| Crystal | Symmetry | Functional | As–neighbour distance averaged over the 4 closest atoms [Å] |
|---|---|---|---|
| FeSi4As3P | P1, triclinic | HSE | 2.385 |